## CuBiBr2I2 (P2/m)
PBE+D3(BJ) results
shortest I–neighbor distance in the first coordination shell: 2.782 Å
d_max from I to its first coordination shell: 3.072 Å

## ordered TiCl1.5I1.5 (Pm)
PBE+D3(BJ) results
shortest I–neighbor distance in the first coordination shell: 2.752 Å
d_max from I to its first coordination shell: 2.795 Å